Computed values

| Compound | Symmetry | Case | measured | Theory | Remark | Result |
|---|---|---|---|---|---|---|
| PbZnSe2 | P6_3mc, no. 186 | substitutional Bi impurity at the Pb site (Bi_Pb), substitution level 1/8 | - | DFT-HSE06 | - | computed widest gap in the density of states around E_F 0.980 eV; computed E_gap (HOMO-LUMO) 0.000 eV |
| Ca2FeSbO6 | P21/c | - | - | DD-RSH-CAM | not the ground state | computed widest gap in the density of states around E_F 5.545 eV; computed E_gap (HOMO-LUMO) 5.545 eV; highest spin moment of any atom 4.406 μB |
| NiF4 | P-1, no. 2 | substitutional Cl impurity at the F site (Cl_F) (3-fold site), substitution level 1/28 | - | rVV10 | doubtful: it relaxed to a cell whose proportions differ from the given one's by over 8% | computed widest gap in the density of states around E_F 1.373 eV; computed E_gap (HOMO-LUMO) 1.373 eV |
| KAs | P212121 | neutral K vacancy (9-fold site), 32-atom cell | - | DFT-HSE06 | - | computed widest gap in the density of states around E_F 1.254 eV; computed E_gap (HOMO-LUMO) 0.000 eV |
| SnGe2Si2 | Imm2 | - | - | DFT-HSE06 | - | computed widest gap in the density of states around E_F 0.549 eV; computed E_gap (HOMO-LUMO) 0.549 eV |
| Na2LaO6I | R-3, no. 148 | substitutional F impurity at the O site (F_O), substitution level 1/18 | - | DFT-HSE06 | - | computed widest gap in the density of states around E_F 1.757 eV; computed E_gap (HOMO-LUMO) 1.757 eV; net spin magnetisation per cell 1 μB; highest spin moment of any atom 0.166 μB |
| 2H-SnS2 | - | substitutional Te impurity at the S site (Te_S), substitution level 1/18 | SnS2 (P-3m1): band gap 2.2 eV (n-type) | vdW-DF3-opt1 | - | computed widest gap in the density of states around E_F 0.965 eV; computed E_gap (HOMO-LUMO) 0.965 eV |
| Rb2VAs2 | Ibam, no. 72 | substitutional Cr impurity at the vanadium site (Cr_V), substitution level 1/6 | - | DFT-r2SCAN | - | computed widest gap in the density of states around E_F 0.273 eV; computed E_gap (HOMO-LUMO) 0.273 eV |
| CsCuBi2S4 | P2_1/m, no. 11 | substitutional Te impurity at the S site (Te_S) (next to 4 Bi), substitution level 1/16 | - | DD-RSH-CAM+SOC | doubtful: the cells may differ in a second way, such as a distortion that only some of them made, so their differences needn't come from the stated change | computed widest gap in the density of states around E_F 0.695 eV; computed E_gap (HOMO-LUMO) 0.695 eV |
| In4AlP4Sb | Imm2, no. 44 | - | - | HISS | - | computed widest gap in the density of states around E_F 1.277 eV; computed E_gap (HOMO-LUMO) 1.277 eV |
| B5N3P2 | Imm2, no. 44 | - | - | GFN1-xTB (tight binding) | - | computed widest gap in the density of states around E_F 1.805 eV; computed E_gap (HOMO-LUMO) 1.805 eV |
| Rb3OI | Pm-3m, no. 221 | substitutional Br impurity at the I site (Br_I), substitution level 1/7 | - | DFT-HSE06 | - | computed widest gap in the density of states around E_F 1.688 eV; computed E_gap (HOMO-LUMO) 1.688 eV |
| Ga4N3P | I-42m, no. 121 | - | - | DFT-HSE06 | - | computed widest gap in the density of states around E_F 1.759 eV; computed E_gap (HOMO-LUMO) 1.759 eV |
| Rb2Cd2OSe2 | C2/m, no. 12 | neutral Cd vacancy (V_Cd), 28-atom supercell | - | DFT-HSE06 | doubtful: the moment doesn't fit the electron count, so bands are partly filled on this k-mesh | computed widest gap in the density of states around E_F 1.358 eV; computed E_gap (HOMO-LUMO) 0.000 eV; net spin magnetisation per cell 1 μB; highest spin moment of any atom 0.852 μB |
| Y2C3N6 | C2/m | As substituting for C (site 2 of 2), 1 in 9 | - | GW (G0W0 from r2SCAN) | - | computed widest gap in the density of states around E_F 1.931 eV; computed E_gap (HOMO-LUMO) 1.931 eV |
| chalcopyrite ZnGeP2 | - | substitutional Bi impurity at the Ge site (Bi_Ge), substitution level 1/16 | undoped ZnGeP2 (chalcopyrite, I-42d): band gap 2.2 eV (0 K, direct) | DFT-HSE06 | - | computed widest gap in the density of states around E_F 0.896 eV; computed E_gap (HOMO-LUMO) 0.000 eV |